Compound, Space group, Theory, Result
triclinic Al2K3Mn5O16Ti, "P1, triclinic", r2SCAN+rVV10, crystal density 3.45 g/cm3; decomposition energy (negative if stable) 34 meV/atom; crystal binding energy relative to isolated atoms 5.37 eV/atom
MnFeB, Ima2, DFT-r2SCAN, crystal density 7.12 g/cm3; decomposition energy (negative if stable) 87 meV/atom; crystal binding energy relative to isolated atoms 4.92 eV/atom; electronic density of states at the Fermi level N(EF) 0.56 per eV per atom
orthorhombic CoSc2Zr, "Cmcm, orthorhombic", DFT-r2SCAN, average volume per atom 20.1 Å3/atom
monoclinic Co3Pd9Te8, "C2, monoclinic", DFT-r2SCAN, crystal density 8.53 g/cm3; decomposition energy (negative if stable) 75 meV/atom; crystal binding energy relative to isolated atoms 3.71 eV/atom; electronic density of states at the Fermi level N(EF) 0.38 per eV per atom